| Compound | Symmetry | Case | experimental value | Method | Remark | Result |
|---|---|---|---|---|---|---|
| BaB6 | Pm-3m | - | Debye temperature 824 K | r²SCAN | - | arithmetic mean of the phonon frequencies 594 1/cm; Debye temp. (from avg. phonon frequency) 1140 K; width of the largest phonon bandgap 82 1/cm; phonon zero-point energy EZP 110.5 meV atom⁻¹; specific isochoric heat capacity cv at T = 298 K 0.468 kJ/(kg K) |
| Co₈Ir | I4/mmm, no. 139 | - | - | r²SCAN | - | pressure dependence ∂νi/∂P of the highest-frequency vibration 2.3 cm-1/GPa; mode Grüneisen parameter of the highest-frequency phonon 1.73; lowest Grüneisen parameter among modes from 50 cm-1 upward 1.16; K 209 GPa |
| CuBSe₂ | Pna2₁, no. 33 | - | - | r²SCAN | - | average energy of the polar longitudinal-optic modes 46 meV |
| UOF4 | R3m | electrons | - | HSE06+SOC | The electrons are so heavy that they may hop rather than move in bands, which the calculation assumes | absolute Seebeck coefficient S(T = 900 K) at doping level N = 1e+18 cm⁻³ -884 μV K⁻¹; absolute Seebeck coefficient S(T = 900 K) at doping level N = 1e+19 cm⁻³ -686 μV K⁻¹; absolute Seebeck coefficient S(T = 900 K) at doping level N = 1e+20 cm⁻³ -487 μV K⁻¹; absolute Seebeck coefficient S(T = 900 K) at doping level N = 1e+21 cm⁻³ -289 μV K⁻¹ |
| Li₂BaMg(PO₄)₂ | P3̄, no. 147 | - | - | r²SCAN | - | vibrational Helmholtz free energy at 50 K 86 meV atom⁻¹; vibrational Helmholtz free energy at 100 K 85 meV atom⁻¹; vibrational Helmholtz free energy at 200 K 78 meV atom⁻¹; vibrational Helmholtz free energy at 298 K 65 meV atom⁻¹; vibrational Helmholtz free energy at 600 K -8 meV atom⁻¹; vibrational Helmholtz free energy at 1000 K -157 meV atom⁻¹ |
| calcium tellurite | P2₁, no. 4 | - | - | r²SCAN | - | mean on-site interatomic force constant (IFC) for Ca 122 N/m; mean on-site interatomic force constant (IFC) for Te 531 N/m; mean on-site interatomic force constant (IFC) for O 209 N/m |
| La₃Cu₃Bi₄ | I4̄3d, no. 220 | T = 300 K | - | r2SCAN+rVV10 | - | cutoff frequency for 50% of the phonon heat transport in 100 nm grains 48 1/cm; cutoff frequency for 90% of the phonon heat transport in 100 nm grains 104 1/cm |
| InAl₇N₈ | Cm, no. 8 | conduction-band electrons | - | HSE06+SOC | - | absolute Seebeck coefficient S(T = 600 K) at doping level N = 1e+18 cm⁻³ -427 μV K⁻¹; absolute Seebeck coefficient S(T = 600 K) at doping level N = 1e+19 cm⁻³ -235 μV K⁻¹; absolute Seebeck coefficient S(T = 600 K) at doping level N = 1e+20 cm⁻³ -82 μV K⁻¹ |
| Mg₂Rh₅GeB₂ | P4/mbm, no. 127 | hole-type charge carriers | - | r2SCAN+SOC | The undoped crystal's own electrons and holes change the coefficient by 10 μV/K or more up to 10²⁰ per cm³ at 300 K, up to 10²⁰ at 600 K and up to 10²¹ at 900 K, and the second set's often at heavier doping and lower temperature too. Those values hang on the overlap, and on giving electrons and holes the same relaxation time. r2SCAN can close a real gap | absolute Seebeck coefficient S(T = 600 K) at doping level N = 1e+18 cm⁻³ 26 μV K⁻¹; absolute Seebeck coefficient S(T = 600 K) at doping level N = 1e+19 cm⁻³ 26 μV K⁻¹; absolute Seebeck coefficient S(T = 600 K) at doping level N = 1e+20 cm⁻³ 27 μV K⁻¹; absolute Seebeck coefficient S(T = 600 K) at doping level N = 1e+21 cm⁻³ 27 μV K⁻¹ |
| In₃AsSe₃ | Cm, no. 8 | conduction-band electrons | - | r2SCAN+SOC | The undoped crystal's own electrons and holes change the coefficient by 10 μV/K or more up to 10¹⁸ per cm³ at 600 K and up to 10¹⁸ at 900 K, and the second set's often at heavier doping and lower temperature too. Those values hang on the gap, and on giving electrons and holes the same relaxation time. r2SCAN usually makes a gap too narrow. HSE06 gives these bands a gap of 0.91 eV | highest power factor normalised by the relaxation time at room temperature 1.3 ×10¹⁰ W/(m K² s); highest power factor normalised by the relaxation time at 600 K 3.5 ×10¹⁰ W/(m K² s); highest power factor normalised by the relaxation time at 900 K 6.3 ×10¹⁰ W/(m K² s) |
| wurtzite-stannite CZTS | - | - | - | r2SCAN+SOC | The undoped crystal's own electrons and holes change the coefficient by 10 μV/K or more up to 10¹⁹ per cm³ at 600 K and up to 10²⁰ at 900 K, and the second set's often at heavier doping and lower temperature too. Those values, of which some even have their sign reversed, hang on the gap, and on giving electrons and holes the same relaxation time. r2SCAN usually makes a gap too narrow. HSE06 gives these bands a gap of 1.22 eV | σaa/τ at zero doping and T = 300 K 0.00088 ×10¹⁸ per Ω m s; σaa/τ at zero doping and T = 600 K 0.10 ×10¹⁸ per Ω m s; σaa/τ at zero doping and T = 900 K 0.61 ×10¹⁸ per Ω m s; undoped electrical conductivity over relaxation time along the b axis at room temperature 0.00060 ×10¹⁸ per Ω m s; undoped electrical conductivity over relaxation time along the b axis at 600 K 0.073 ×10¹⁸ per Ω m s; undoped electrical conductivity over relaxation time along the b axis at 900 K 0.43 ×10¹⁸ per Ω m s |
| Cu₂GaAlTe₄ | I4̄, no. 82 | hole-type charge carriers | - | HSE06+SOC | - | absolute Seebeck coefficient S(T = 300 K) at doping level N = 1e+18 cm⁻³ 439 μV K⁻¹; absolute Seebeck coefficient S(T = 300 K) at doping level N = 1e+19 cm⁻³ 248 μV K⁻¹; absolute Seebeck coefficient S(T = 300 K) at doping level N = 1e+20 cm⁻³ 93 μV K⁻¹; absolute Seebeck coefficient S(T = 300 K) at doping level N = 1e+21 cm⁻³ 32 μV K⁻¹ |
| D022 niobium trialuminide | I4/mmm, no. 139 | - | - | r²SCAN | - | pressure dependence ∂νi/∂P of the highest-frequency vibration 4.1 cm-1/GPa; mode Grüneisen parameter of the highest-frequency phonon 1.54; lowest Grüneisen parameter among modes from 50 cm-1 upward 1.54; K 136 GPa |
| Ag₂CdGeS₄ | I4̄2m, no. 121 | - | - | r²SCAN | - | maximum longitudinal piezoelectric coefficient e33* 0.34 C m⁻²; maximum longitudinal piezoelectric coefficient d33* 8.0 pC/N; maximum shear piezoelectric charge constant 15.9 pC/N; absolute hydrostatic piezoelectric constant dh 0.0 pC/N; effective g33 along the optimum direction 89.6 mV m/N; square of the maximum thickness-mode electromechanical coupling factor 1.5 % |
| CuMgRhO₄ | Imma, no. 74 | - | - | r²SCAN | - | root-mean-square displacement of rhodium atoms along a at 298 K 0.057 Å; r.m.s. amplitude of vibration of rhodium parallel to the b axis at 298 K 0.054 Å; root mean square atomic displacement (Rh, ∥ c, 298 K) 0.059 Å; root-mean-square displacement of oxygen atoms along a at 298 K 0.074 Å; r.m.s. amplitude of vibration of oxygen parallel to the b axis at 298 K 0.073 Å; root mean square atomic displacement (O, ∥ c, 298 K) 0.077 Å |
| Ge₄TeSe₃ | Pmn2₁, no. 31 | conduction-band electrons | - | r2SCAN+SOC | The undoped crystal's own electrons and holes change the coefficient by 10 μV/K or more up to 10¹⁸ per cm³ at 600 K and up to 10¹⁹ at 900 K, and the second set's often at heavier doping and lower temperature too. Those values, of which some even have their sign reversed, hang on the gap, and on giving electrons and holes the same relaxation time. r2SCAN usually makes a gap too narrow. HSE06 gives these bands a gap of 0.81 eV | absolute Seebeck coefficient S(T = 900 K) at doping level N = 1e+18 cm⁻³ 25 μV K⁻¹; absolute Seebeck coefficient S(T = 900 K) at doping level N = 1e+19 cm⁻³ -374 μV K⁻¹; absolute Seebeck coefficient S(T = 900 K) at doping level N = 1e+20 cm⁻³ -292 μV K⁻¹; absolute Seebeck coefficient S(T = 900 K) at doping level N = 1e+21 cm⁻³ -146 μV K⁻¹ |